Compound  Symmetry  System  Method  Remark  Result  measured
BaMg2AgAu  I4mm, No. 107  -  r2SCAN  -  basal-plane ρ_e-ph at 300 K 13.27 uOhm cm; ρ_ph(300 K) along c 20.64 uOhm cm; λ 0.284; electron mean free path at 300 K 11.68 nm  -
MgCdInBi  Pmmm, No. 47  -1.6% axial strain in the [001] direction  HSE06  -  density of states within about 0.2 eV of the Fermi energy 0.344 states/eV per atom; Fermi-surface average of v_F 9.999 10⁵ m/s  -
ordered CdS0.75Te0.25  Pmn21, No. 31  -  r2SCAN  -  theoretical density 5.067 g/cc; mean nearest-neighbour distance 2.582 Å; a-axis lattice constant 8.552 Å; b 7.402 Å; cell length c 6.973 Å; average distance d_avg from Cd to the 4 nearest atoms 2.622 Å  -
KY2F7  Cmmm, No. 65  cell parameters taken from KSc2F7  r2SCAN  -  theoretical energy band gap 7.06 eV  -
1T-PtS2  P-3m1, No. 164  (10-10) in-plane biaxial strain of +1.5%  GFN1-xTB (tight binding)  -  strain energy -197.4 meV/atom; avg. in-plane stress (+ = tension) 2.999 GPa  -
TiPt2S3Se3  Cm, No. 8  (001) in-plane biaxial strain of -2.25%  PET-OMAD-S+D3(BJ) (machine-learned potential)  without LO-TO splitting  highest optical phonon frequency at Γ 415 cm-1  -
BaSiF6  R-3, No. 148  -  PBEsol  without LO-TO splitting  highest optical phonon frequency at Γ 710 cm-1  -
In4Co  I4/mmm  -  r2SCAN  without LO-TO splitting  highest optical phonon frequency at Γ 182 cm-1  -
WP2  C2/m  -1.5% uniaxial strain along [100]  r2SCAN  -  density of states within about 0.2 eV of the Fermi energy 0.263 states/eV per atom; strain energy 4.184 meV/atom; longitudinal stress in uniaxial tension (+) or compression (−) -6.167 GPa  -
ordered Cs0.25K0.75H  I4/mmm, No. 139  3 GPa  LDA  -  theoretical minimum vertical band gap 1.930 eV  -
Pd2PtAl  P4/mmm, No. 123  -  r2SCAN  -  theoretical density 12.45 g/cc; mean nearest-neighbour distance 2.631 Å; a-axis lattice constant 2.842 Å; cell length c 7.185 Å; mean bond length between the Pt site and its 12 nearest neighbours 2.839 Å  -
FeNi5  P4/mmm, No. 123  -  optB88-vdW  -  density of states within about 0.2 eV of the Fermi energy 1.310 states/eV per atom; DOS spin polarization near E_F -71.46 %; largest on-site spin moment 2.569 μ_B  -
Zr3Sc3Ru2Rh4  I4/mmm, No. 139  -  HISS  -  theoretical energy band gap 0.00 eV  -
ordered ZrSi0.75Ge0.25  Pm, No. 6  -  r2SCAN  -  E_form -0.96 eV/atom  -
Au2In2Sb  P-3m1, No. 164  uniaxial strain ∥ [11-20]: -4.5%, transverse dimensions constant  HSE06  without LO-TO splitting  highest optical phonon frequency at Γ 150 cm-1  -
TeO2  Fdd2, No. 43  -  HISS  -  theoretical energy band gap 5.34 eV  TeO2 (P41212): optical gap 3.5 eV
Fe7Pt  Im-3m, No. 229  -  LDA  -  atomic volume 11.4 Å³/atom  -
In3AlN3Sb  Cm, No. 8  -  SCAN  doubtful: it includes the strain energy of another functional's geometry  E_form -0.11 eV/atom  -
SnGeBi2Te5  R3m  -  SCAN+rVV10  -  theoretical minimum vertical band gap 0.403 eV  -
anhydrous copper nitroprusside (FeCuC5N6O)  -  (001) in-plane biaxial strain of -2.4%  PBEsol  -  largest on-site spin moment 0.633 μ_B; strain energy 13.97 meV/atom; avg. in-plane stress (+ = tension) -5.119 GPa  -
Fr3LaF6  I4/m, No. 87  -  BEEF-vdW  -  atomic volume 28.7 Å³/atom  -
Sr3SSe2  Immm  -  TM  doubtful  conduction-band effective mass 0.40 mₑ  -
D022-Mn3Ga  -  -  RPA@PBEsol  doubtful: it includes the strain energy of another functional's geometry  E_form -0.20 eV/atom  -
VRh  P2/m  -1% biaxial strain in the (001) plane  PBEsol  -  lowest optical-branch frequency at the BZ center (negative for an imaginary mode) 115.2 cm-1  -
Mg3Hg5S5Te3  P3m1  -  PBEsol  -  bulk modulus B_0 49 GPa  -
ordered Sn0.25Si0.75  Pmma, No. 51  uniaxial strain ∥ [001]: -3%, transverse dimensions constant  LDA  -  density of states within about 0.2 eV of the Fermi energy 0.112 states/eV per atom  -
1T-NbSe2  P-3m1, No. 164  -0.75% axial strain in the [1-100] direction  r2SCAN+D3(BJ)  -  density of states within about 0.2 eV of the Fermi energy 0.587 states/eV per atom; Fermi-surface average of v_F 4.633 10⁵ m/s; strain energy 0.565 meV/atom; longitudinal stress in uniaxial tension (+) or compression (−) -0.883 GPa  -
ordered Ga0.6In0.4Bi  I-4m2, No. 119  (100) in-plane biaxial strain of +0.8%  PET-OMat-S (machine-learned potential)  -  atomic volume 36.8 Å³/atom  -
L10 PtMn  -  (110) in-plane biaxial strain of +2.25%  r2SCAN  -  density of states within about 0.4 eV of the Fermi energy 0.354 states/eV per atom; max. Γ phonon freq. (computed cell) 220.1 cm-1; largest on-site spin moment 4.139 μ_B; strain energy 11.21 meV/atom; avg. in-plane stress (+ = tension) 5.131 GPa  unstrained PtMn (P4/mmm): ordered moment 4.3 μB (for Mn, neutron diffraction)
ordered In0.5Ga0.5S0.5Se0.5  Cm, No. 8  -  LDA  doubtful: it relaxed to a cell whose proportions differ from the given one's by over 8%  atomic volume 21.9 Å³/atom  -
Ba2AlNbO6  Fm-3m, No. 225  +3% axial strain in the [111] direction  MVS  -  theoretical energy band gap 3.42 eV  -
Ag2Ga2SSe3  C2  -  DD-r2SCANH  -  theoretical minimum vertical band gap 1.803 eV  -